Calculated properties

gaseous WMe6⁻, doublet, anion of: hexamethyltungsten by ωB97X-D3(BJ) -> Hirshfeld charge q(W) 0.49 e, Hirshfeld partial charge on each Me ligand -0.25 e, Hirshfeld ρs(W) 0.85, Hirshfeld spin population on each methyl ligand 0.03